{"compound": "ZrIBr", "space_group": "Pmma", "method": "r²SCAN+D4", "remark": "the crystal is unstable", "energy to give off solid I [eV per I atom]": 1.41}
{"compound": "HfNbI5", "space_group": "No. 2", "method": "r²SCAN+D4", "remark": "the crystal is unstable", "energy to give off solid I [eV per I atom]": 0.63}